Calculated properties

compound	symmetry	case	theory	remark	result
GeSi$_{13}$	C2, #5	neutral Ge-on-Si antisite (Ge$_\text{Si}$) (site 2 of 7), 56-site supercell	PBEsol	-	average outward breathing displacement of the defect's nearest neighbours 0.038 Å; maximum atomic displacement in the host lattice 0.039 Å
Tl$_2$Cu$_2$SnSe$_4$(110)	Fmm2, #42	thickness t = 16.0 Å	r2SCAN	doubtful: the cells may differ in a second way, such as a distortion that only some of them made, so their differences needn't come from the stated change	surface energy per unit area 0.16 J/m²
Sm$_2$CN$_2$O$_2$	-	(11-20) film, with a thickness of about 10 Å	PBEsol	-	DOS within ~0.2 eV of E$_F$ 1.887 states/eV per atom; spin polarization around the Fermi energy 100 %; largest atomic spin magnetic moment 4.950 μB
Ni3Ga2Al	P4/mmm	-	MACE-MPA-0 (machine-learned potential)	-	atomic volume 12.3 A^3/atom
CrPd$_9$Ag$_2$	P4/mmm, #123	Fe-on-Cr substitution (Fe$_\text{Cr}$), 1 in every 4 substituted	BEEF-vdW	not the ground state; doubtful: it includes the strain energy of another functional's geometry	energy of substitution -0.07 eV
AuCuSi(110)	F-43m, #216	thickness t = 4.0 Å	r2SCAN+rVV10+SOC	doubtful	DOS within ~0.2 eV of E$_F$ 0.433 states/eV per atom
Ga2TeS	P63mc	-	r2SCAN+D3(BJ)	-	atomic volume 25.9 A^3/atom
Sc$_2$CoSi$_2$	C2/m, #12	Bi-on-Si substitution (Bi$_\text{Si}$) (next to 1 Co, 7 Sc and 1 Si), dopant: Bi, 25%	PBEsol	-	DOS within ~0.4 eV of E$_F$ 0.653 states/eV per atom
Ba$_2$CaB$_2$S$_6$(100)	C2/m, #12	thickness t = 5.0 Å	r2SCAN	-	E$_{vac}$ − E$_{CBM}$ 1.52 eV
SnPt$_3$S$_4$Se$_4$	Cm, #8	sheet, 2L	TASK	doubtful	E$_{vac}$ − E$_{CBM}$ 4.92 eV
Hf3Sn2S5Se5	P3m1	neutral S-on-Sn antisite (site 2 of 2), 45-atom cell	r2SCAN+rVV10	-	average outward breathing displacement of the defect's nearest neighbours -0.065 Å; maximum atomic displacement in the host lattice 0.157 Å
SnTeS$_4$	-	Ta-on-Sn substitution (Ta$_\text{Sn}$) in a sheet, 1 in every 12 substituted	r2SCAN	-	unit-cell parameter a 3.741 Å; unit cell dimension b 6.516 Å; vertical distance between the top and bottom atoms 3.068 Å; ⟨d$_{NN}$⟩ (dopant site, 6-fold coordination) 2.478 Å; relative change in area per atom 0.194 %